Within HSE06, TaPt3 (P-6m2, hexagonal) is found to have an energy of formation of -0.42 eV per atom.
Cu5In (P-62m, hexagonal) was studied in r2SCAN, where its energy of formation equals 0.01 eV per atom.
WBC (P2/c, monoclinic) (2:2 superlattice) was studied in r2SCAN, where its energy of formation equals 0.19 eV per atom.
Within r2SCAN+SOC, Ta2Zn3Pt3 (Pmm2, orthorhombic) (1:1 superlattice) is found to have an energy of formation of -0.37 eV per atom.
Within HSE06, Lu2BiO2 (I4/mmm, tetragonal) (remark: doubtful: it includes the strain energy of another functional's geometry) is found to have an energy of formation of -2.79 eV per atom.
CuAuS2F2 (P2/c, monoclinic) (2:2 superlattice) was studied in r2SCAN+D3(BJ), where its energy of formation equals -0.72 eV per atom.
Within optB88-vdW, Ti10VCr (P-62m, hexagonal) (1:1 superlattice) (remark: doubtful: it includes the strain energy of another functional's geometry) is found to have an energy of formation of 0.11 eV per atom.
Within PBEsol, AuMnS2 (P2/c, monoclinic) is found to have an energy of formation of -0.41 eV per atom.